First-principles data

When the reaction SiMe2(C2H4CF3)(NMe2) → SiMe2(C2H4CF3)* + NMe2* (SiMe2(C2H4CF3)(NMe2) = (dimethylamino)dimethyl(3,3,3-trifluoropropyl)silane) on amorphous HfO2 surface bearing 6.7 OH groups per nm² (surface cell area 1.19 nm², p = 10 Pa) is calculated with transition-state theory on optB88-vdW//r2SCAN+rVV10 (remark: r2SCAN+rVV10 missed its lab check on sticking probabilities; one patch of a glass that a learned potential made; other bonds change too; the saddle covers only part of the step; with estimated vibrations), the log10 of the rate constant of the reaction from the adsorbed state in s⁻¹ (250 °C) is 3.2.